Formula  Theory  Length of the newly formed V–H bond in the first product [angstrom]  Mayer bond order of the new V-H bond in the first product  Hirshfeld charge of V in the first product [e]  Al-N distance (new bond, second product) [angstrom]  Mayer bond order of the second product's new aluminum–nitrogen bond  Hirshfeld partial charge q(Al) in the second product [e]
the gas-phase ligand exchange V(N(CH3)2)4 + AlH3 → VH(N(CH3)2)3 + AlH2(N(CH3)2)  ωB97X-D3(BJ)  1.66  0.94  0.36  1.77  1.20  0.49